Calculated properties

Calculations on the etch step (*Ge)GeHCl2 + H2O(g) → *GeH + GeHCl2(OH)(g) (H2O breaking the last Ge-Ge back bond) on Ge(111), with one H on each top Ge atom (1.25 nm² cell) with HSE06-D3(BJ)//r²SCAN+rVV10 (remark: r2SCAN+rVV10 missed its lab check on barriers) yield a reaction barrier measured from the adsorbed initial state of 1.99 eV, a relative TS energy (separated reactants = 0) of 1.75 eV and an activation energy of the reverse reaction starting from the adsorbed products of 1.38 eV.
With RPBE//r²SCAN+rVV10, we obtain for the reaction SiH2Cl2(g) + NH2* → NH(SiH2Cl)* + HCl(g) (exchange with a surface group; the two bonds swap partners) at a surface Ga atom on GaN (10-10) surface, otherwise clean (neighbouring N site occupied by H, cell area 1.32 nm²) (remark: not checked against measurements; a barrierless path may exist; a lower path may exist) a reaction barrier starting from an intermediate, E_act of 1.32 eV, a saddle-point energy relative to the separated reactants of 0.23 eV, an E_b,rev from an intermediate state of 0.99 eV and an effective energy barrier including the desorption step (largest climb from any state to any later state) of 1.32 eV.
Calculations on the reaction C5H5* + H* → CpH (ligand's removal by adsorbed hydrogen; following CpH → C5H5* + H*) on clean Ta(110) (cell cross-section 1.23 nm² parallel to the surface) with r²SCAN+rVV10 (remark: not checked against measurements) yield a barrier height of 1.17 eV, a reverse reaction barrier relative to the adsorbed product state of 0.15 eV and an effective energy barrier including the desorption step (largest climb from any state to any later state) of 4.57 eV.
With HSE06-D3(BJ)//r²SCAN+rVV10, we obtain for the reaction AsH2C(CH3)3(g) → AsHC(CH3)3* + H* (dissociative adsorption; AsHC(CH3)3 goes to the Ga atom and H to the As atom) at the two atoms of one dimer (bare Ga and bare As) on bare GaAs(001)c(4×4)α slab (dimer at the centre of its block, simulation cell of 1.28 nm²) (remark: r2SCAN+rVV10 missed its lab check on barriers) an activation energy with respect to the adsorbed reactant of 1.35 eV, a saddle-point energy relative to the separated reactants of -0.02 eV and a reverse activation barrier E_a(rev) of 1.08 eV.
Calculations on the etch step CH2F2(g) → CH2F (on 1 Hf and 1 O) + F (on 2 Hf), with the surface's Hf-O parted (CH2F2 breaking its C-F bond) on pristine monoclinic HfO2(001) (simulation cell with a 1.06 nm² cross-section parallel to the surface) with RPBE//r²SCAN+rVV10 (remark: not checked against measurements; the surface is metastable, as it has a lower form) yield a reaction barrier with respect to the adsorbed reactant of 1.16 eV, a transition-state energy vs. reactants at infinite separation of 1.17 eV and a barrier height for the reverse reaction of 3.34 eV.
With r²SCAN+rVV10, we obtain for the reaction O-TaCl4* + H2O → O-TaCl3(OH)* + HCl (co-reactant's ligand exchange; following O-H* + TaCl5 → O-TaCl4* + HCl; the grafted Ta is bonded to one O and two OH of the surface) on hydroxylated Al2O3(0001) of the α phase, with 15.3 bridging OH groups per nm² (calculated in a cell of 1.37 square nanometers) (remark: this method missed its lab check on barriers; a higher saddle may lie on the way; a lower path may exist) a ΔE‡ relative to the adsorbed reactants of 0.93 eV and a relative energy of the TS (separated reactants = 0) of 0.15 eV.
With rev-vdW-DF2//r²SCAN+rVV10, we obtain for the etch step (*Si)2SnF2 → the surface without it + SnF2(g) (SnF2 leaving; once the site has reacted with 1 F2; Sn in place of the reacting Si atom) on dimerized Si(100)-(2×1) with one terminal Si-F bond per dimer atom (computational cell spanning 1.18 nm² in the surface plane) (remark: r2SCAN+rVV10 missed its lab check on barriers; a higher saddle may lie on the way; the saddle covers only a later part of the step; the saddle may be that of another motion) a ΔE‡ of 0.76 eV and an overall E_a (max. rise from any state to a later one, incl. desorption) of 1.52 eV.
Calculations on the etch step HBr(g) → Br (on 1 Zr) + H (on 1 O) (HBr splitting its H-Br bond, starting over Zr and O) on monoclinic ZrO2(-111), hydroxylated, with 2.3 terminal and 2.3 μ-OH and 2.3 H2O per nm² (computational cell spanning 1.33 nm² in the surface plane) with HSE06-D3(BJ)//r²SCAN+rVV10 (remark: not checked against measurements) yield a reaction barrier measured from the adsorbed initial state of 0.08 eV, a relative TS energy (separated reactants = 0) of -0.39 eV, a backward barrier of 1.45 eV and an effective activation energy E_a,eff (greatest rise from any state to any later state) of 0.08 eV.
Calculations on the etch step (*N)2(*NH)SiF + HF(g) + HF(g) → (*N)(*NH)SiF2 + *NH + HF(g) (HF breaking the Si-N back bond (to *N), with a second HF as the proton's relay) on β-Si3N4(0001) with 6.0 F and 6.0 NH per nm² (1.50 nm² cell) with RPBE//r²SCAN+rVV10 (remark: r2SCAN+rVV10 missed its lab check on barriers; the saddle may be that of another motion) yield a reaction barrier measured from the adsorbed initial state of 1.12 eV, a relative TS energy (separated reactants = 0) of 0.94 eV and an overall E_a (max. rise from any state to a later one, incl. desorption) of 1.12 eV.
With HSE06-D3(BJ)//r²SCAN+rVV10, we obtain for the ligand transfer F* + Al(C2H5)3 → C2H5* + AlF(C2H5)2, which hands C2H5 to a top Si atom (originally bonded to 3 O and 1 F) on α-cristobalite SiO2(101) with 4.9 F per nm² (1.63 nm² cell) (remark: r2SCAN+rVV10 missed its lab check on barriers; a higher saddle may lie on the way) a reaction barrier with respect to the adsorbed reactant of 0.81 eV, a transition-state energy vs. reactants at infinite separation of 0.12 eV, an activation energy of the reverse reaction, measured from the adsorbed products of 1.53 eV and an overall activation barrier including product desorption (maximum energy increase from any state to a subsequent one) of 0.81 eV.
Calculations on the reaction O-TiBr3* + H2O → O-TiBr2(OH)* + HBr (co-reactant's ligand exchange; following O-H* + TiBr4 → O-TiBr3* + HBr; the grafted Ti is bonded to one O and one OH of the surface) on hydroxylated anatase TiO2(001) surface with a terminal OH density of 4.7 nm⁻² (cell cross-section 1.28 nm² parallel to the surface) with r²SCAN+rVV10 (remark: this method missed its lab check on barriers; the barrier may be largely the molecule's release from another site; the saddle covers only part of the step; the saddle may be that of another motion) yield an activation energy with respect to the adsorbed reactant of 0.63 eV, a saddle-point energy relative to the separated reactants of -0.24 eV, an E_b,rev from an intermediate state of 0.22 eV and an effective energy barrier including the desorption step (largest climb from any state to any later state) of 0.97 eV.
With RPBE//r²SCAN+rVV10, we obtain for the reaction Cl* + SiMe3* → SiMe3Cl (ligand's removal by a reducing agent's fragment; following SiMe3Cl → SiMe3* + Cl*; the grafted Si is bonded to one Rh of the surface) on clean Rh(111) (cell cross-section 0.99 nm² parallel to the surface) (remark: not checked against measurements; its electronic state is in doubt; r2SCAN+rVV10's magnetism here may be an artefact) a barrier height of 1.49 eV, a reverse reaction barrier relative to the adsorbed product state of 1.14 eV and an effective energy barrier including the desorption step (largest climb from any state to any later state) of 1.49 eV.
Calculations on the reaction ZnEt* → Zn* + Et* (further dissociation; following ZnEt2 → ZnEt* + Et*; the grafted Zn is bonded to three Pt of the surface) on clean Pt(111) (cell cross-section 1.07 nm² parallel to the surface) with r²SCAN+rVV10 (remark: not checked against measurements; its electronic state is in doubt) yield a barrier height of 0.63 eV and a reverse activation barrier E_a(rev) of 0.72 eV.
With HSE06-D3(BJ)//r²SCAN+rVV10, we obtain for the etch step (*Ge)2(*SiF)GeF → the surface without it + GeF2(g) (GeF2 leaving, with its neighbour's F; once the site has reacted with 1 F2) on bare Si0.5Ge0.5(100) with buckled dimers (p(2×2)) (computational cell spanning 1.22 nm² in the surface plane) (remark: r2SCAN+rVV10 missed its lab check on barriers; for the first to leave a perfect terrace; it's only for a move to another site; one random arrangement of the alloy; other bonds change too; the saddle covers only part of the step; the saddle may be that of another motion) a ΔE‡ of 3.96 eV, a reverse barrier height (from an intermediate state) of 0.61 eV and an overall E_a (max. rise from any state to a later one, incl. desorption) of 4.88 eV.
Calculations on the reaction GeH4(g) → GeH3* + H* (dissociative adsorption; GeH3 goes to the In atom and H to the N atom) at two bonded surface atoms (bare In and bare N) on clean InN(10-10) (1.61 nm² cell) with rev-vdW-DF2//r²SCAN+rVV10 (remark: r2SCAN+rVV10 missed its lab check on barriers; the saddle may be that of another motion) yield a reaction barrier starting from an intermediate, E_act of 1.24 eV, a saddle-point energy relative to the separated reactants of -0.20 eV and a reverse activation barrier E_a(rev) of 2.17 eV.
With RPBE//r²SCAN+rVV10, we obtain for the etch step CF4(g) → CF3 (on 1 O) + F (on 1 Ge) (CF4 breaking its C-F bond) on bare rutile GeO2(110) (1.07 nm² cell) (remark: not checked against measurements; sensitive to the slab's thickness) a reaction barrier measured from the adsorbed initial state of 2.12 eV, a relative TS energy (separated reactants = 0) of 2.34 eV, a backward barrier of 2.71 eV and an effective activation energy E_a,eff (greatest rise from any state to any later state) of 2.34 eV.